Calculated properties

r2SCAN meta-GGA gives Mn$_3$Fe$_4$Co [R-3m] a magnetic moment per atom of 3.03 μB per atom.
r2SCAN meta-GGA gives CeIrSi [P2$_1$3] (remark: the magnetic order is undecided) a magnetic moment per atom of 0.00 μB per atom.
HSE06 hybrid DFT predicts that NaBaP [P-62m] has a computed lowest direct bandgap of 1.55 eV.
DFT (PBE) gives HfNiSi [Pnma] a computed E$_g$ of 0.00 eV.
r2SCAN meta-GGA gives BaRhSn [P2$_1$3] a V/N of 30.0 A^3/atom.
DFT (PBE) gives Cs5LiSb2 [P63/mmc] a V/N of 52.5 A^3/atom.
HSE06 hybrid DFT gives orthorhombic CaZrO3 [Pnma] a computed lowest direct bandgap of 5.64 eV.
r2SCAN meta-GGA predicts that NaInF4 [P21/c] has an enthalpy of formation of -2.91 eV atom⁻¹.
r2SCAN+U gives Li$_3$Mn$_4$O$_8$ [R-3m] a density of 4.28 g/cm3 and a decomposition energy ΔE$_d$ (compound minus competing phases) of 92 meV atom⁻¹.
r2SCAN+D4 gives silver iodide [P6$_3$/mmc] an enthalpy of formation of -0.17 eV atom⁻¹. In the lab, AgI (phase not stated) shows a formation enthalpy of -62.3 kJ/mol (298 K).
r2SCAN meta-GGA predicts that GeSi$_2$O$_6$ [P4/mmm] has an enthalpy of formation of -2.55 eV atom⁻¹.
DFT (PBE) gives Y$_2$Zr$_4$O$_{11}$ [Cm] a computed lowest direct bandgap of 4.14 eV.
r2SCAN meta-GGA predicts that MgTi$_2$Ag$_2$ [I4/mmm] has a magnetic moment per atom of 0.00 μB per atom.
r2SCANh predicts that PbFCl-type EuOCl [P4/nmm] has a max. atomic moment of 5.93 μ_B, a saturation magnetization of 1.32 T and an energy of the lowest non-ferromagnetic order relative to the ferromagnetic state of 0.0 meV per magnetic atom.
HSE06 hybrid DFT gives double perovskite NaBa$_2$IO$_6$ a computed E$_g$ of 4.56 eV.
HSEsol gives Li$_5$InTe$_4$ [I-4] a computed E$_g$ of 2.73 eV.
HSE06 hybrid DFT predicts that Li$_2$MgGeS$_4$ [Pmn2$_1$] has a computed lowest direct bandgap of 3.91 eV.
r2SCAN+rVV10 gives Cs2RaSbBr [P3m1] (no spin) a density of 4.61 g/cm3 and an E$_{coh}$ per atom of 2.71 eV atom⁻¹.
r2SCAN meta-GGA gives Ba$_3$Fe$_2$RuO$_9$ [P-3m1] a max. atomic moment of 3.77 μ_B, a saturation magnetization of 0.25 T and an energy of the lowest non-ferromagnetic order relative to the ferromagnetic state of -54.7 meV per magnetic atom.
r2SCAN meta-GGA predicts that MgNi$_8$ [I4/mmm] has a magnetic moment per atom of 0.52 μB per atom.
r2SCAN+rVV10 gives Cs2SiP2 [Ibam] a density of 3.66 g/cm3, a decomposition energy ΔE$_d$ (compound minus competing phases) of -109 meV atom⁻¹ and an E$_{coh}$ per atom of 3.34 eV atom⁻¹.
r2SCAN meta-GGA predicts that ScMg$_3$Cu$_4$ [Im-3m] has an enthalpy of formation of -0.06 eV atom⁻¹.
r2SCAN+rVV10 gives K$_2$Cu$_3$SiF$_{12}$ [Pn-3m] a V/N of 13.0 A^3/atom.
HSE06 hybrid DFT gives BaInO2Cl [P4mm] a computed E$_g$ of 2.15 eV.